First-principles data

Zr6ZnBi2 [P-62m] / DFT (r2SCAN) / shear modulus 58 GPa / Young's modulus 148 GPa
Ca5Ir3O12 [P-62m] / DFT (r2SCAN) / shear modulus 72 GPa / Young's modulus 183 GPa
ZnGa2SiP4 [I-42m] / DFT (r2SCAN) / shear modulus 59 GPa / Young's modulus 145 GPa
Zr5Ga2C3 [R-3m] / DFT (r2SCAN) / shear modulus 105 GPa / Young's modulus 253 GPa
ordered Mg0.5Hg0.5O [R-3m] / DFT (r2SCAN) / shear modulus 29 GPa / Young's modulus 81 GPa
Ca5Sb3Cl [P63/mcm] / r2SCAN+rVV10 / shear modulus 31.5 GPa / Young's modulus 76.5 GPa
TiZn2In [P4/mmm] / DFT (r2SCAN) / shear modulus 64 GPa / Young's modulus 160 GPa
Nb2FeAl3 [P6_3/mmc] / DFT (r2SCAN) / shear modulus 110 GPa / Young's modulus 268 GPa
HfCuSi2 [P4/nmm] / DFT (r2SCAN) / shear modulus 94 GPa / Young's modulus 231 GPa
Ba3Ga2O5F2 [I4/mmm] / DFT (r2SCAN) / shear modulus 49 GPa / Young's modulus 126 GPa
Cu3MgV4O14 [P1] / r2SCAN+U+rVV10 / shear modulus 30 GPa / Young's modulus 79 GPa
BaZr(BO3)2 [R-3] / r2SCAN+rVV10 / shear modulus 42 GPa / Young's modulus 112 GPa